Calculated properties

Hf$_{2}$Ti$_{5}$N$_{7}$ in #166, O$_{N}$ center (site 1 of 4), doped with 14.3% oxygen; r²SCAN (remark: doubtful); length of lattice vector c 53.37 angstrom
Fe4Co3 in I4/mmm, (100) surface, 4.2 Å film; MACE-MPA-0 (machine-learned potential); γ$_{surf}$ 2.65 J m-2